DFT results

HSE06 at r2SCAN's lattice gives hafnium-site lithium in monoclinic HfO₂ (defect charge -3, C1 point symmetry) a length of the shortest Li–O bond at the defect center of 1.920 Å.